{"compound": "C2 K1 O6 Sc1", "space_group": "R-3m", "method": "DFT-r2SCAN", "shear modulus [GPa]": 25, "Young's modulus [GPa]": 65}
{"compound": "Zr3Ta5V16", "space_group": "P3m1", "system": "no spin", "method": "DFT-r2SCAN", "shear modulus [GPa]": 30.4, "Young's modulus [GPa]": 86.4}
{"compound": "Ruddlesden–Popper K2NiF4", "method": "r2SCAN+rVV10", "shear modulus [GPa]": 27, "Young's modulus [GPa]": 71}
{"compound": "OsIrB2 (osmium iridium boride)", "space_group": "P-6m2", "method": "DFT-r2SCAN", "shear modulus [GPa]": 133.1, "Young's modulus [GPa]": 354}
{"compound": "NiPdF6 (nickel palladium fluoride)", "space_group": "R-3", "method": "DFT-r2SCAN", "shear modulus [GPa]": 37, "Young's modulus [GPa]": 90}
{"compound": "N5 P3", "space_group": "Pbam", "method": "DFT-r2SCAN", "shear modulus [GPa]": 184, "Young's modulus [GPa]": 442}
{"compound": "As1 Br3 Ca3", "space_group": "Pm-3m", "method": "DFT-r2SCAN", "shear modulus [GPa]": 26, "Young's modulus [GPa]": 63}
{"compound": "GdPt8Sn", "space_group": "Amm2", "method": "DFT-r2SCAN", "shear modulus [GPa]": 59, "Young's modulus [GPa]": 163}